## Ba3NiTa2O9 (P-3m1)
WC results
remark: doubtful
hole mass (harmonic mean over directions): 3.986 m_e